Simulation summary

We ran r²SCAN+rVV10 on a C atom (in a molecule with no bond to the surface; bonded to 3 H and O; one of 3 alike) of intact adsorbed SiPh(OMe)3 on hydroxyl-covered (0001) face of alpha-Al2O3 bearing 15.3 bridged OH groups per square nanometre (coverage 0.73 per nm²) and found that its r(C-H) is 1.09 angstrom, its r(C-O) is 1.43 angstrom and its vertical distance above the highest heavy atom of the adsorbate-free surface is 3.0 angstrom.
When a surface C atom (bonded to 3 H, and to B of the adsorbate; 0.3 Å below the adsorbate-free surface's top heavy atom) beside reacted BCl3 (split into CH3BCl2 (with CH3 from the slab, with no bond to the surface) and Cl (on Si)) on OSiMe3- and OH-terminated amorphous SiO2 (2.1 and 2.1 per nm², respectively) (coverage 0.69 per nm²) is calculated with r²SCAN+rVV10 (remark: one small patch, and a learned potential made the glass; the surface is metastable, as it has a lower form; other products may be lower), the r(C-H) is 1.09 angstrom and the C–B bond length to the adsorbate is 1.55 angstrom.
When a C atom (in a molecule with no bond to the surface; bonded to H and 2 C; one of 4 alike) of intact adsorbed benzotriazole on β-Si3N4(0001) with 6.0 NH2 and 6.0 NH per nm² (coverage 0.67 per nm²) is calculated with r²SCAN+rVV10, the r(C-H) is 1.08 angstrom, the minimum C–C bond length is 1.38 angstrom, the maximum C–C bond length is 1.40 angstrom and the vertical distance above the highest heavy atom of the adsorbate-free surface is 4.0 angstrom.
We ran r²SCAN+rVV10 on a C atom (in C5H7O2; bonded to H and 2 C) of reacted acetylacetone (enol) (split into C5H7O2 (on In) and H (on O)) on bixbyite-phase In2O3(111) after hydroxylation, with 3.4 OH/nm² in bridging positions (coverage 0.56 per nm²) (remark: other products may be lower) and found that its r(C-H) is 1.08 angstrom, its d_C-C is 1.40 angstrom and its vertical distance above the highest heavy atom of the adsorbate-free surface is 2.1 angstrom.
When a C atom (bonded to H and 2 C) of intact adsorbed acetylacetone (enol) on non-crystalline HfO2 carrying 6.7 fluorine atoms per nm² of surface (coverage 0.84 per nm²) is calculated with r²SCAN+rVV10 (remark: one small patch, and a learned potential made the glass; the surface is metastable, as it has a lower form), the r(C-H) is 1.08 angstrom, the minimum C–C bond length is 1.38 angstrom, the maximum C–C bond length is 1.41 angstrom and the vertical distance above the highest heavy atom of the adsorbate-free surface is 0.0 angstrom.
We ran r²SCAN+rVV10 on a C atom (bonded to 3 H and Al, and to Ta of the surface) of intact adsorbed AlMe2Cl on bare cubic TaN(100), distorted (coverage 0.65 per nm²) (remark: the thin slab distorts; the surface is metastable, as it has a lower form) and found that its r(C-H) is 1.10 angstrom, its r(C-Al) is 2.01 angstrom, its C–Ta bond length to the surface is 2.61 angstrom and its vertical distance above the highest heavy atom of the adsorbate-free surface is 2.0 angstrom.
We ran r²SCAN+rVV10 on a C atom (in C8H18N2Ni; bonded to 3 H and C; C-C 1.50 Å) of the adsorbed product of the step Si-H* + Ni(iPr-amd)2 → Si-Ni(iPr-amd)* + HiPr-amd (iPr-amd = N,N'-diisopropylacetamidinato) on Si(100)-(2×1), with one H on each dimer atom (coverage 0.85 per nm²) (remark: the product may have lower forms) and found that its r(C-H) is 1.09 angstrom and its vertical distance above the highest heavy atom of the adsorbate-free surface is 5.5 angstrom.
When a C atom (bonded to H and 2 C; one of 3 alike) of intact adsorbed pyridine on AlN(0001), with three F for every four top Al atoms (coverage 1.00 per nm²) is calculated with r²SCAN+rVV10 (remark: the slab has an unscreened polarization field; a bond of the surface opens), the r(C-H) is 1.08 angstrom, the minimum C–C bond length is 1.37 angstrom, the maximum C–C bond length is 1.39 angstrom and the vertical distance above the highest heavy atom of the adsorbate-free surface is 2.0 angstrom.